{"compound": "calcium platinum palladium silicide (Ca2Pt3PdSi4)", "space_group": "C222", "system": "neutral Si_{i} center, 30-atom supercell", "method": "r²SCAN", "average DOS within approximately ±0.4 eV of the Fermi level [states/eV per atom]": 0.346}
{"compound": "niobium silicide (Nb5Si3)", "space_group": "Fmmm", "system": "Au_{Si} center (site 2 of 3), on 1 of 12 sublattice sites", "method": "HSE", "average DOS within approximately ±0.4 eV of the Fermi level [states/eV per atom]": 0.273}
{"compound": "Ta2W3C5", "space_group": "P-6m2", "method": "r²SCAN-L", "average DOS within approximately ±0.4 eV of the Fermi level [states/eV per atom]": 0.434}
{"compound": "intermetallic Mg14YSn", "space_group": "Amm2", "system": "neutral V_{Mg} center (site 4 of 7), 32-atom supercell", "method": "DFT-LDA", "average DOS within approximately ±0.4 eV of the Fermi level [states/eV per atom]": 0.417}
{"compound": "intermetallic Ta7PbW8", "space_group": "C2/m", "system": "dopants on nearby sites", "method": "HSE03", "average DOS within approximately ±0.4 eV of the Fermi level [states/eV per atom]": 0.518}
{"compound": "intermetallic SrIr2GaSn", "space_group": "P4/nmm", "system": "neutral V_{Ir} center (4-fold site), 30-atom supercell", "method": "r²SCAN", "average DOS within approximately ±0.4 eV of the Fermi level [states/eV per atom]": 0.474}
{"compound": "titanium tantalum niobium nitride (TiTaNb2N4)", "space_group": "P4mm", "system": "neutral Nb_{Ti} center, 32-atom supercell", "method": "HSE", "average DOS within approximately ±0.4 eV of the Fermi level [states/eV per atom]": 0.351}
{"compound": "intermetallic CoPd8", "space_group": "I4/mmm", "system": "neutral B_{i} center, 27-atom supercell", "method": "r²SCAN+rVV10", "average DOS within approximately ±0.4 eV of the Fermi level [states/eV per atom]": 0.943, "highest spin moment of any atom [μ_B]": 2.373}
{"compound": "tantalum boride (Ta3B4)", "space_group": "Immm", "system": "W_{Ta} center (7-fold site), on 1 of 15 sublattice sites", "method": "r²SCAN", "average DOS within approximately ±0.4 eV of the Fermi level [states/eV per atom]": 0.272}
{"compound": "C15 NbCr2", "method": "TPSS", "average DOS within approximately ±0.4 eV of the Fermi level [states/eV per atom]": 1.117}
{"compound": "lanthanum yttrium rhodium silicide (LaYRh4Si4)", "space_group": "P4/mmm", "method": "GGA-PBEsol", "average DOS within approximately ±0.4 eV of the Fermi level [states/eV per atom]": 0.465}
{"compound": "intermetallic CrNi2Rh", "space_group": "P4/mmm", "method": "AM05", "average DOS within approximately ±0.4 eV of the Fermi level [states/eV per atom]": 1.305, "spin polarisation near the Fermi level [%]": 52.99, "highest spin moment of any atom [μ_B]": 1.996}
{"compound": "intermetallic Be17Ta2", "space_group": "R-3m", "system": "neutral V_{Be} center (12-fold site), 38-atom supercell", "method": "rev-vdW-DF2", "average DOS within approximately ±0.4 eV of the Fermi level [states/eV per atom]": 0.194}
{"compound": "intermetallic LaPd2Hg2", "space_group": "Fmmm", "method": "r²SCAN+SOC", "average DOS within approximately ±0.4 eV of the Fermi level [states/eV per atom]": 0.523}
{"compound": "intermetallic CaNi4Al8", "space_group": "C2/m", "system": "neutral V_{Al} center (14-fold site), 26-atom supercell", "method": "GGA-PBEsol", "average DOS within approximately ±0.4 eV of the Fermi level [states/eV per atom]": 0.390}
{"compound": "RhCo3", "space_group": "P63/mmc", "system": "Ir substituting for Co, 1 in 18", "method": "GGA-PBEsol", "average DOS within approximately ±0.4 eV of the Fermi level [states/eV per atom]": 1.214, "spin polarisation near the Fermi level [%]": -7.66, "total spin magnetic moment of the cell [μ_B]": 30.81, "highest spin moment of any atom [μ_B]": 1.724}